Q: What does r²SCAN+rVV10 give for Rb2CoCl4F2 (I4/mmm)?
A: The ΔHf is -1.84 eV atom⁻¹.

Q: What does r2SCAN give for MnReF6 (C2/m)?
A: The r2SCAN saturation magnetization μ_0M_s is 0.19 T.

Q: What does r²SCAN+rVV10 give for U2O3Cl4 (C2/m)?
A: The mean atomic volume is 22.6 Å³ per atom.

Task: estimate the r2SCAN result for SrLa2Nb2O9 (R32).
Answer: mean atomic volume 13.0 Å³ per atom